First-principles data

GGA-PBE run on PtTaS4, 2D sheet, in-plane ε_xx = ε_yy = +4.5% finished: wavenumber of the lowest-lying optical phonon at the Brillouin zone centre (negative if imaginary) = -66.07 1/cm